{"compound": "CHNC(CH3)NC/Rh(111) adsorption system", "method": "rev-vdW-DF2", "net Bader charge on the adsorbate [e]": -0.54, "work function change on adsorption (one adsorbate per 1.01 nm²) [eV]": -0.76, "highest harmonic wavenumber of the adsorbate [cm-1]": 3069}
{"compound": "AlHMe2 adsorbed on Ru(0001), with a full layer of H in fcc hollows", "system": "molecular adsorption, coverage 0.99 nm⁻²", "method": "r²SCAN+rVV10", "remark": "a bond of the surface opens", "net Bader charge on the adsorbate [e]": 0.40, "work function change on adsorption [eV]": -0.08}
{"compound": "HexSH adsorbed on Si(100)-(2×1), with one OH and one H on each dimer, and every OH on the same side of the row", "system": "coverage 0.85 per nm², intact", "method": "r²SCAN+rVV10", "net Bader charge on the adsorbate [e]": 0.04, "vacuum level shift on adsorption [eV]": -0.06}
{"compound": "CH3C/Mo(321) adsorption system", "method": "rev-vdW-DF2", "net Bader charge on the adsorbate [e]": -0.97, "work function change on adsorption (one adsorbate per 1.11 nm²) [eV]": -0.23, "highest harmonic wavenumber of the adsorbate [cm-1]": 2987}
{"compound": "SiCl3 adsorbed on Co/Si-terminated CoSi(100)", "method": "rev-vdW-DF2", "net Bader charge on the adsorbate [e]": -0.27, "work function change on adsorption (one adsorbate per 1.17 nm²) [eV]": 0.58, "highest harmonic wavenumber of the adsorbate [cm-1]": 505}
{"compound": "cyclo[C(CH2CH3)CH2CH2CHCH]* on Al/Ir-terminated IrAl(110)", "method": "rev-vdW-DF2", "net Bader charge on the adsorbate [e]": -0.30, "work function change on adsorption (one adsorbate per 1.02 nm²) [eV]": -0.85, "highest harmonic wavenumber of the adsorbate [cm-1]": 3066}
{"compound": "TaCl5 adsorbed on bare Cu(111)", "system": "coverage 1.14 per nm², intact", "method": "r²SCAN+rVV10", "net Bader charge on the adsorbate [e]": -0.55, "work function change on adsorption [eV]": 0.38}
{"compound": "surface-bound COH on silicon-terminated NbSi2(10-12)", "method": "rev-vdW-DF2", "net Bader charge on the adsorbate [e]": -1.54, "work function change on adsorption (one adsorbate per 1.53 nm²) [eV]": 0.01, "highest harmonic wavenumber of the adsorbate [cm-1]": 3483}
{"compound": "CCCC/Ir(111) adsorption system", "method": "rev-vdW-DF2", "net Bader charge on the adsorbate [e]": -0.76, "work function change on adsorption (one adsorbate per 1.03 nm²) [eV]": -0.32, "highest harmonic wavenumber of the adsorbate [cm-1]": 1732}
{"compound": "atomic Cl adsorbed on fluorinated rutile SnO2(110), with 4.7 terminal F and 4.7 bridging F per nm²", "system": "coverage of 0.78 nm⁻²", "method": "r²SCAN+rVV10", "net Bader charge on the adsorbate [e]": 0.00, "vacuum level shift on adsorption [eV]": 0.00, "magnitude of the adsorbate's Hirshfeld spin moment [μB]": 0.94}
{"compound": "SiH3/H/Si0.5Ge0.5(100)-(2×1) with 1 ML H, i.e. one H per surface dimer atom", "system": "molecular adsorption, coverage 0.82 nm⁻²", "method": "r²SCAN+rVV10", "remark": "one random arrangement of the alloy; at best metastable, as a reacted form is lower in r2SCAN+rVV10; a bond of the surface opens", "net Bader charge on the adsorbate [e]": 0.01, "vacuum level shift on adsorption [eV]": 0.03, "magnitude of the adsorbate's Hirshfeld spin moment [μB]": 0.09}
{"compound": "MeOH adsorbed on bare TiN(111), ending in Ti", "system": "coverage 1.08 per nm², intact", "method": "r²SCAN+rVV10", "remark": "the slab's magnetism is unchecked; the slab's magnetism is probably much exaggerated; at best metastable, as a reacted form is lower in r2SCAN+rVV10", "net Bader charge on the adsorbate [e]": -0.17, "work function change on adsorption [eV]": -0.86, "magnitude of the adsorbate's Hirshfeld spin moment [μB]": 0.08}
{"compound": "F adatom on clean rutile GeO2(110)", "system": "coverage of 0.93 nm⁻²", "method": "r²SCAN+rVV10", "remark": "a self-trapped state could be lower; the gap nearly closes, so it's sensitive to the cell and method", "net Bader charge on the adsorbate [e]": -0.71, "vacuum level shift on adsorption [eV]": 0.39, "magnitude of the adsorbate's Hirshfeld spin moment [μB]": 0.00}
{"compound": "Ta(CH3NCH2) adsorbed on N-terminated ε-TaN(10-11)", "method": "rev-vdW-DF2", "net Bader charge on the adsorbate [e]": 0.62, "work function change on adsorption (one adsorbate per 1.12 nm²) [eV]": -0.50, "highest harmonic wavenumber of the adsorbate [cm-1]": 3010}
{"compound": "SnCl4 on the (101) face of low-cristobalite SiO2 bearing 4.9 single silanol groups per nm²", "system": "molecular adsorption, coverage 0.61 nm⁻²", "method": "r²SCAN+rVV10", "net Bader charge on the adsorbate [e]": -0.02, "vacuum level shift on adsorption [eV]": 0.44}
{"compound": "H* on Al-terminated RuAl(100) (* = surface-bound atom)", "method": "rev-vdW-DF2", "net Bader charge on the adsorbate [e]": -0.77, "work function change on adsorption (one adsorbate per 1.07 nm²) [eV]": 0.43, "highest harmonic wavenumber of the adsorbate [cm-1]": 1695}